DFT results

Q: What does HSE give for Au on Si's site near the interface of pseudomorphic Si0.75Ge0.25 on Si(001) (2.0 Å on the Si side of interface 1, site bonded to 4 Si atoms) (remark: one site in one model; this method missed its lab check)?
A: The isotropic 197Au hyperfine parameter at the most spin-polarized atom in charge state +2 is -38.5 MHz.